Simulation summary

c-boron nitride, C atom occupying a B lattice site complexed with a C atom occupying a B lattice site, charge -1, spin 1/2, about C1 symmetry, nucleus: B with 4 N at 1.49 to 1.59 Å, 2.81 Å from the atom with the most spin
functional: PBEsol on HSE06 geometries
remark: this charge is never the stable one
¹¹B isotropic HFCC: -6.26 MHz
dipolar hyperfine coupling T of ¹¹B (A∥ = a<sub>iso</sub> + 2T): 1.30 MHz
¹¹B quadrupolar coupling constant C<sub>Q</sub>: -0.76 MHz
Voronoi atomic spin population ρ: 0.007 electrons

quartz (silica) (P3<sub>2</sub>21), Al atom occupying a Si lattice site complexed with Na in an interstitial position, charge +1, spin 1/2, about C1 symmetry, nucleus: O with 1 Si at 1.61 Å and 1 Al at 1.72 Å, 2.52 Å from the atom with the most spin
functional: HSE06
remark: HSE06, which gave the structure, may spread the hole too far
p contribution to the site's PAW-sphere spin magnetisation: 0.223 electrons

GaN (gallium nitride), Sn atom occupying a Ga lattice site complexed with H in an interstitial position, spin-polarized, total moment 1 μB at charge state +1 and 0 μB at charge state 0, not the lowest-energy structure but a metastable one at charge state 0
functional: HSE06
remark: one charge is never the lowest (negative U)
mass-weighted displacement ΔQ between charge states +1 and 0: 2.11 amu^½ Å
maximum atomic displacement between charge states +1 and 0: 0.28 angstrom

amorphous GaZnO_x (Ga/Zn = 1/2), O atom (bonded to 1 Ga and 2 Zn at 1.85 to 1.92 Å), sample 6, generated by quenching, no defect introduced
functional: HSE06 on r2SCAN geometries
remark: such values missed their lab check; a learned potential made the glass
¹⁷O quadrupole coupling C_Q (eQV_zz/h): 4.73 MHz

Si(100)-(2×1):F with one F on each dimer atom, etch step (*Ge)2(*GeF)SiF + F(g) → (*Ge)(*GeF)SiF2 + *Ge• (F• breaking the Si-Ge back bond, from the Si side; Ge in place of three of the site's Si neighbours), lateral cell area of 1.18 nm²
functional: HSE06-D3(BJ)//r2SCAN+rVV10 with a ωB97M-V cluster correction
remark: not checked against measurements; its electronic state is in doubt
reaction energy ΔE<sub>r</sub> from the isolated reactants to the product: -3.81 eV

reaction Co(tmeda)Cl2* → Co(CH3N(CH2)CH2CH2N(CH3)CH3)Cl2* + H* on Co/Si-terminated CoSi(100) precovered with 14.1 Si per nm², 1.56 nm² cell, tmeda: tetramethylethylenediamine
functional: harmonic transition-state theory on r2SCAN+rVV10//rev-vdW-DF2
remark: the same calculation in rev-vdW-DF2 missed its lab check on clean surfaces' barriers; the surface itself rearranges; the energy of spin polarization is rev-vdW-DF2's; the slab's lower magnetic state isn't used; may be too fast, as any rise to the separated fragments isn't counted
log10 of the reactive sticking coefficient at 300 °C: -8.0

a shorted capacitor of wurtzite Zn0.67Mg0.33O (0001) between Al-ended CoAl(001) electrodes, 8 cation planes thick, ordered alloy with zigzag chains of the rarer cation, CsCl-type CoAl strained to fit the film, single domain, at the interface that the polarization points toward
functional: r2SCAN+rVV10
remark: not checked against measurements; an interface reacted; the film reconstructed here
Mg(film)–Al(electrode) contacts per unit interface area: 6.1 per nm²
closest Mg(film)···Al(electrode) contact: 2.98 angstrom
interatomic distance averaged over Mg(film)···Al(electrode) contacts: 3.05 angstrom

Rh(CH<sub>2</sub>CHCH<sub>2</sub>)(CO)<sub>2</sub> + O → Rh(CH<sub>2</sub>CHCH)(CO)<sub>2</sub> + OH reaction with all species adsorbed on Rh(100)
functional: harmonic transition-state theory on r2SCAN+rVV10//rev-vdW-DF2
remark: the same calculation in rev-vdW-DF2 missed its lab check on barriers
log10 k<sub>fwd</sub> (s⁻¹ per site, unit coverages) at 200 °C: 4.0
log10 k<sub>fwd</sub> (s⁻¹ per site, unit coverages) at 300 °C: 5.5
log10 k<sub>fwd</sub> (s⁻¹ per site, unit coverages) at 400 °C: 6.5
log10 of the backward rate constant in site⁻¹ s⁻¹ at 300 °C and unit coverages: 3.3

adsorbate-free Ni(111), etch step SF6(g) → 3 F (each on 1 Ni) + SF3 (near the surface, with no covalent bond to it), where the SF3 is held as a cation (SF6 breaking its S-F bond), lateral cell area of 0.83 nm²
functional: r2SCAN+rVV10
zero-point correction to the activation barrier from the adsorbed state: -0.13 eV
ZPVE correction to the saddle-point energy relative to isolated reactants: -0.13 eV
zero-point energy change upon adsorption prior to reaction: 0 eV
ZPE(product) − ZPE(separated reactants): -0.18 eV

gaseous RhF3, name: rhodium trifluoride
functional: G0W0@ωB97X-D3(BJ)//ωB97X-D3(BJ)
remark: not checked against measurements
negative of the energy of occupied level 7 relative to vacuum, counted from the highest, degenerate levels grouped: 14.1 eV
negative of the energy of occupied level 8 relative to vacuum, counted from the highest, degenerate levels grouped: 15.0 eV
negative of the energy of occupied level 9 relative to vacuum, counted from the highest, degenerate levels grouped: 15.5 eV
negative of the energy of occupied level 10 relative to vacuum, counted from the highest, degenerate levels grouped: 15.7 eV
negative of the energy of occupied level 11 relative to vacuum, counted from the highest, degenerate levels grouped: 16.0 eV
negative of the energy of occupied level 12 relative to vacuum, counted from the highest, degenerate levels grouped: 16.5 eV

MgAl2O4 spinel (Fd-3m), Sb on Al's site
functional: DD-RSH-CAM
remark: the host's gap may be too wide
(2+/0) thermodynamic transition level above the valence band edge: 5.81 eV
(2+/0) thermodynamic transition level below the conduction band edge: 3.43 eV
(0/2-) thermodynamic transition level above the valence band edge: 7.48 eV
(0/2-) thermodynamic transition level below the conduction band edge: 1.76 eV

anatase (titanium dioxide), Ni atom occupying a Ti lattice site, charge +1, spin 1/2, about Cs symmetry, nucleus: O with 1 Ni at 1.84 Å and 2 Ti at 2.17 to 2.39 Å, with the most spin
functional: HSE06
remark: a lower, rearranged state exists
p contribution to the site's PAW-sphere spin magnetisation: 0.746 electrons

HfF<sub>4</sub> (100) surface, ligand transfer F* + HCOOH → HCOO* + HF, which hands HCOO to a top Hf atom (originally bonded to 6 F), lateral cell area of 1.52 nm²
functional: HSE06-D3(BJ)//r2SCAN+rVV10
remark: r2SCAN+rVV10 missed its lab check on barriers; the product has a lower form
E<sub>a</sub>,overall (largest rise from any state to a later one, incl. desorption): 1.68 eV

amorphous Ga<sub>2</sub>O<sub>3</sub>, Ga atom (with a share of the trapped electrons; neighbours O at 1.89, 1.95 and 2.00 Å; nearest metal Ga at 2.48 Å; 1.83 Å from the defect) at an O vacancy holding one H (charge -1; as H on metal; the missing O was bonded to 3 Ga; nearest metals Ga at 1.5 Å, Ga at 1.8 Å, Ga at 2.2 Å, Ga at 3.3 Å and Ga at 3.4 Å)
functional: HSE06 ΔSCF on r2SCAN geometries
remark: not checked against measurements; a learned potential made the glass; metals trap two of the electrons; without the cell's charged background, about 0.2 eV higher per unit of positive charge
ΔE<sub>B</sub>(Ga 2p) with respect to the pristine-film Ga average: -0.74 eV

Ga<sub>7</sub>AlAs<sub>8</sub> (F-43m), Na atom occupying an Al lattice site, ordered alloy, elemental reference states for all atomic chemical potentials
functional: rev-vdW-DF2 with HSE06 band edges
remark: not checked against measurements
E<sub>form</sub> (E<sub>F</sub> at midgap): 2.53 eV
stable charge state q at midgap E<sub>F</sub>: -2 e

polar Pca2₁ phase of ZrO<sub>2</sub> with 3.12 cat.% Ba and 3.12 cat.% Mo, no applied stress, random alloy modelled by one Zr<sub>30</sub>BaMoO<sub>64</sub> SQS, single-domain, axis convention: 1 the longest axis, 3 parallel to P on the fluorite-referenced branch
functional: PBEsol
remark: not checked against measurements
d33,f piezo coefficient of a clamped thin film (c-axis direction): -6.19 pm/V